First-principles data

compound & case & functional & remark & result \\
\hline
free-standing 1H-MoS$_2$ monolayer with one top-face S monovacancy and a single O atom on the sheet & - & transition-state theory on rev-vdW-DF2 on r²SCAN+rVV10 geometries & not checked against measurements; bonds of the sheet break open; the guest pulls one of the sheet's atoms from its place; assumes that the spin changes freely; rough, by a factor of ten or more; no tunnelling & log10 of the rate of crossing the barrier through the sheet in s⁻¹ (from where it lands from above, 25 °C) -91.5; log10 of the rate of crossing the barrier through the sheet in s⁻¹ (from where it lands from above, 400 °C) -33.3 \\
lone H$_2$S molecule on free-standing monolayer h-BN with a 10-atom double-hexagon pore, one H bonded to each of its 8 edge atoms & relaxed defect with distinct sides, one designated upper & transition-state theory on RPBE-D3(0) on r²SCAN+rVV10 geometries & not checked against measurements; rough, by a factor of ten or more; no tunnelling & log10 of the rate of crossing the barrier through the sheet in s⁻¹ (per opening, from the gas at 1 bar, 25 °C) 4.5; log10 of the rate of crossing the barrier through the sheet in s⁻¹ (per opening, from the gas at 1 bar, 400 °C) 5.2 \\
one Se atom on free-standing monolayer h-BN with a single B vacancy whose 3 rim atoms are replaced by O & - & transition-state theory on HSE06-D3(BJ) on r²SCAN+rVV10 geometries & not checked against measurements; bonds of the sheet break open; the atom probably desorbs more easily than it passes; rough, by a factor of ten or more; no tunnelling & log10 of the rate of crossing the barrier through the sheet in s⁻¹ (from where it lands, 25 °C) -50.1; log10 of the rate of crossing the barrier through the sheet in s⁻¹ (from where it lands, 400 °C) -15.7 \\
one O$_2$ molecule on suspended graphene containing a double vacancy whose 4 edge atoms are replaced by O & - & transition-state theory on r²SCAN+rVV10 & not checked against measurements; rough, by a factor of ten or more; no tunnelling & log10 of the rate of crossing the barrier through the sheet in s⁻¹ (per opening, from the gas at 1 bar, 25 °C) -61.0; log10 of the prefactor for crossing the barrier through the sheet in s⁻¹ (per opening, from the gas at 1 bar, 25 °C) 2.9; log10 of the rate of crossing the barrier through the sheet in s⁻¹ (per opening, from the gas at 1 bar, 400 °C) -24.7; log10 of the prefactor for crossing the barrier through the sheet in s⁻¹ (per opening, from the gas at 1 bar, 400 °C) 3.6 \\
one Se atom on free-standing monolayer 1H-MoS2 with two S vacancies, one in each face and as close as they can be & - & transition-state theory on rev-vdW-DF2 on r²SCAN+rVV10 geometries & not checked against measurements; bonds of the sheet break open; only between two bound sites, not for getting free; assumes that the spin changes freely; rough, by a factor of ten or more; no tunnelling & log10 of the rate of crossing the barrier through the sheet in s⁻¹ (from where it lands, 25 °C) -51.1; log10 of the rate of crossing the barrier through the sheet in s⁻¹ (from where it lands, 400 °C) -15.7 \\
one F atom on free-standing graphene with a Stone-Wales defect & - & transition-state theory on HSE06-D3(BJ) on r²SCAN+rVV10 geometries & not checked against measurements; bonds of the sheet break open; the atom probably desorbs more easily than it passes; rough, by a factor of ten or more; no tunnelling & log10 of the rate of crossing the barrier through the sheet in s⁻¹ (from where it lands, 25 °C) -84.2; log10 of the rate of crossing the barrier through the sheet in s⁻¹ (from where it lands, 400 °C) -30.4 \\
one Cl atom on free-standing monolayer 1H-MoS2 with two S vacancies, one in each face and as close as they can be & - & transition-state theory on rev-vdW-DF2 on r²SCAN+rVV10 geometries & not checked against measurements; bonds of the sheet break open; rough, by a factor of ten or more; no tunnelling & log10 of the rate of crossing the barrier through the sheet in s⁻¹ (from where it lands, 25 °C) -42.8; log10 of the rate of crossing the barrier through the sheet in s⁻¹ (from where it lands, 400 °C) -12.0 \\
one C atom on free-standing monolayer 1H-MoS$_2$ with two S vacancies, one in each face and as close as they can be & - & transition-state theory on r²SCAN+rVV10 & not checked against measurements; only between two bound sites, not for getting free; rough, by a factor of ten or more; no tunnelling & log10 of the rate of crossing the barrier through the sheet in s⁻¹ (from where it lands, 25 °C) 5.5; log10 of the prefactor for crossing the barrier through the sheet in s⁻¹ (from where it lands, 25 °C) 13.1; log10 of the rate of crossing the barrier through the sheet in s⁻¹ (from where it lands, 400 °C) 9.7; log10 of the prefactor for crossing the barrier through the sheet in s⁻¹ (from where it lands, 400 °C) 13.1 \\